[r2SCAN-D4//ωB97X-D3(BJ)] gas-phase dissociative ionization e⁻ + SnMe3(NSi2H6) → SnMe3 + NSi2H6⁺ (rearranged) + 2 e⁻ (remark: not checked against measurements): thermochemical threshold Eth(0 K) = 9.50 eV
[r2SCAN-D4//ωB97X-D3(BJ)] gas-phase ion-pair formation e⁻ + iBu → CH3CH(CH)CH3⁺ (rearranged) + H⁻ + e⁻, parent molecule: isobutyl radical (remark: not checked against measurements): thermochemical threshold Eth(0 K) = 9.42 eV
[B2GP-PLYP-D3(BJ)//ωB97X-D3(BJ)] the gas-phase dissociative electron attachment e⁻ + Mn(O2CH)2 → Mn(O2CH) + O2CH⁻ (remark: not checked against measurements): thermochemical threshold Eth(0 K) = 1.46 eV
[CCSD(T)//ωB97X-D3(BJ)] dissociative ionization of gas-phase ReO2F by electron impact to give ReOF⁺ + O + 2e⁻ (remark: not checked against measurements; some of this molecule's thresholds have a large triples correction): thermochemical threshold Eth(0 K) = 16.07 eV
[PBE0-D3(BJ)//ωB97X-D3(BJ)] gas-phase dissociative attachment (e + Sn(SiH3)2 → SiH3 + Sn(SiH3)⁻) (remark: not checked against measurements): thermochemical threshold Eth(0 K) = 0.61 eV
[ωB97M-V//ωB97X-D3(BJ)] the gas-phase ion-pair formation e⁻ + Si(CF3)2 → Si(CF3)⁺ (rearranged) + CF3⁻ + e⁻ (remark: not checked against measurements): thermochemical threshold Eth(0 K) = 7.62 eV
[CCSD(T)//ωB97X-D3(BJ)] gas-phase dissociative ionization e⁻ + Ru(allyl)I → RuI⁺ + allyl + 2 e⁻ (remark: not checked against measurements): thermochemical threshold Eth(0 K) = 11.03 eV
[PBE0-D3(BJ)//ωB97X-D3(BJ)] gas-phase DEA pathway from RhO(OH) to the fragment anion OH⁻ and its neutral counterpart RhO (remark: not checked against measurements): thermochemical threshold Eth(0 K) = 1.46 eV
[r2SCAN-D4//ωB97X-D3(BJ)] gas-phase dissociative ionization e⁻ + SiH2(thf) → SiH2⁺ + THF + 2 e⁻, thf: tetrahydrofuran (remark: not checked against measurements): thermochemical threshold Eth(0 K) = 9.90 eV
[PBE0-D3(BJ)//ωB97X-D3(BJ)] gas-phase dissociative electron attachment e⁻ + AsH2(NEtMe) → AsH(NEtMe) + H⁻ (remark: not checked against measurements): thermochemical threshold Eth(0 K) = 2.13 eV
[PBE0-D3(BJ)//ωB97X-D3(BJ)] gas-phase ion-pair formation e⁻ + AsMe2(NHMe) → AsMe2⁻ + NHMe⁺ (rearranged) + e⁻ (remark: not checked against measurements): thermochemical threshold Eth(0 K) = 8.08 eV
[CCSD(T)//ωB97X-D3(BJ)] reaction C2F3I(g) + e⁻ → CFI(g) + CF2⁺(g) + 2e⁻, parent molecule: trifluoroiodoethylene: thermochemical threshold Eth(0 K) = 15.06 eV